Computed values

crystal	space group	theory	calculated energy band gap [eV]
Li2TlPBr6	R-3	hybrid DFT (HSE06)	2.75